{"formula": "ordered Hf₀.₅Zr₀.₅Se₂", "case": "2D sheet, in-plane strain: +2%, biaxial", "xc": "HSE06@PBE", "ionization potential [eV]": 6.10}
{"formula": "SnGeBi₄Te₈", "case": "2D sheet", "xc": "WC", "ionization potential [eV]": 4.93}
{"formula": "Mg₂Cd₂I₅Cl₃", "case": "2D sheet", "xc": "HSE", "ionization potential [eV]": 6.74}
{"formula": "ZrSnS₄", "case": "2D sheet", "xc": "GGA-PBE", "ionization potential [eV]": 6.60}
{"formula": "InSbSeTe₂", "case": "2D sheet, constrained to the BiSbSeTe₂ lattice", "xc": "HSE", "remark": "doubtful", "ionization potential [eV]": 4.97}
{"formula": "boron antimonide", "case": "2D sheet, in-plane strain: +2%, biaxial", "xc": "GGA-PBEsol", "ionization potential [eV]": 4.66}
{"formula": "ordered WSe₁.₅Te₀.₅", "case": "2D sheet, +3% in-plane uniaxial strain perpendicular to the shortest lattice vector, other dimensions fixed", "xc": "HSE06@PBE", "remark": "doubtful", "ionization potential [eV]": 5.35}
{"formula": "SnPS₃", "case": "2D sheet", "xc": "SCAN", "ionization potential [eV]": 6.04}
{"formula": "BiSb₅Se₂Te₇", "case": "2D sheet", "xc": "HSE", "remark": "doubtful", "ionization potential [eV]": 5.46}
{"formula": "GeBiSbTe₄", "case": "2D sheet", "xc": "DFT-LDA", "remark": "doubtful", "ionization potential [eV]": 4.69}
{"formula": "SrBrI", "case": "2D sheet", "xc": "HSEsol", "remark": "doubtful", "ionization potential [eV]": 7.79}
{"formula": "nickel(II) metavanadate", "case": "2D sheet", "xc": "PBEsol+U", "ionization potential [eV]": 6.74}
{"formula": "molybdenum(IV) sulfide", "case": "2D sheet, in-plane strain: +4.5%, biaxial", "xc": "revTPSS", "ionization potential [eV]": 5.75}
{"formula": "gallium monosulfide", "case": "2D sheet", "xc": "GGA-PBEsol", "ionization potential [eV]": 6.25}
{"formula": "ordered W₀.₅Mo₀.₅Se₂", "case": "2D sheet", "xc": "GGA-PBEsol", "ionization potential [eV]": 5.24}
{"formula": "ordered Mo₀.₇₅W₀.₂₅Se₂", "case": "2D sheet", "xc": "HSEsol", "ionization potential [eV]": 5.45}